| formula | space group | system | method | remark | result |
|---|---|---|---|---|---|
| RhAl | Pm-3m, cubic | C_i defect, lowest-energy site, C coordinated by 2 Al and 4 Rh, C referenced to diamond | RPBE on rescaled r2SCAN geometries | not checked against measurements | solution energy (without zero-point energy) 4.02 eV |
| ZrN | Fm-3m, cubic | Zn_N defect | RPBE on r2SCAN geometries | not checked against measurements | solution energy (against bulk Zn and N2) 5.93 eV |
| added Sc atom in a-Al2O3 | - | charge state 0, ground-state site in each structural model, averaged over models | r2SCAN+rVV10 on r2SCAN geometries | not checked against measurements; a learned potential made the glass; charge or spin leaves the guest in some cells; the glass settled further in some cells | solution energy (against bulk Sc) 0.61 eV; solution energy (against a free Sc atom) -3.59 eV |
| added Li atom in a-Al2SiO5 | - | charge state +1, EF at midgap, averaged over the lowest-energy site of each cell | PBEsol on r2SCAN geometries | not checked against measurements; a learned potential made the glass | solution energy (against bulk Li) -2.50 eV; solution energy (against a free Li atom) -4.17 eV |
| a-InGaZnO4 | - | one He atom, guest in the most stable position of one cell, its centre 1.35 Å from the nearest atom of the empty glass, nearest guest–host pair He–O at 2.55 Å | PBE0-D3(BJ) on r2SCAN+rVV10 geometries | not checked against measurements; a learned potential made the glass; bonds of the glass change | solution energy (from the free gas, negative if bound) 0.32 eV |
| Mo2N | I41/amd, tetragonal | Ni_N defect | optB86b-vdW on r2SCAN geometries | not checked against measurements; the host's order may not be its lowest; the perfect host can distort, which makes this less sure | solution energy (against bulk Ni and N2) 3.95 eV |
| Ta2C | P-3m1, trigonal | Ru_Ta defect, rich limits from the elemental reference phases or the onset of spontaneous vacancy formation, neglecting secondary compound phases | RPBE on r2SCAN geometries | not checked against measurements | solution energy (Ta-rich, Ru from bulk Ru) 1.62 eV; solution energy (C-rich, Ru from bulk Ru) 0.63 eV |
| RuSi | Pm-3m, cubic | B_i defect, most favorable B site, 2 Si + 4 Ru coordination, μ_B = μ(α-rhombohedral B) | RPBE on rescaled r2SCAN geometries | not checked against measurements | solution energy (without zero-point energy) 2.49 eV |
| Mo | Im-3m, cubic | Ni_Mo defect | RPBE on r2SCAN geometries | not checked against measurements | solution energy (against bulk Ni) 0.80 eV |
| RuAl | Pm-3m, cubic | He at a vacancy trap on the Al sublattice, He next to 7 Al and 7 Ru, one Ru atom moved from its own site to a site of Al, including the vacancy's formation, He taken from He gas, removed Al referred to the pure element | PBEsol on rescaled r2SCAN geometries | not checked against measurements | solution energy (without zero-point energy) 5.35 eV; solution energy (with zero-point energy from r2SCAN) 5.43 eV |
| NiSi | Pnma, orthorhombic | N at a vacancy trap on the Si sublattice, N coordinated by 2 Si and 2 Ni, one Ni displaced from its site onto the Si sublattice, vacancy formation energy included, N from NH3 with H2 as by-product, removed Si referenced to elemental Si | PBEsol on rescaled r2SCAN geometries | not checked against measurements | solution energy (without zero-point energy) 4.29 eV; solution energy (with zero-point energy from r2SCAN) 3.90 eV |
| a-SiBCN containing 8 at.% H (Si28B24N54C8H10 cell) | - | one Ne atom, guest in the most stable position of one cell, its centre 2.4 Å from the nearest atom of the empty glass, nearest guest–host pair Ne–H at 2.42 Å | r2SCAN on r2SCAN+rVV10 geometries | not checked against measurements; the glass is a bond-switching model | solution energy (from the free gas, negative if bound) -0.06 eV |